Crystal & System & Theory & Remark & EA (Arrhenius) for volatile product desorption at 250 °C [eV] & log10 of the pre-exponential factor for product desorption in s⁻¹ at 250 °C & Common logarithm of k_des in s⁻¹ for the volatile product at 250 °C \\
\hline
methylated amorphous SiO2 (a model of SiOCH), with 2.8 Si-CH3 and 1.4 OH per nm² & reaction O-H* + GeCl4 → O-GeCl3* + HCl, 1.45 nm² cell, gas at 10 Pa & transition-state theory on r2SCAN+rVV10 & not checked against measurements; one patch of a glass that a learned potential made; the slab may have a lower form & 0.20 & 14.3 & 12.4 \\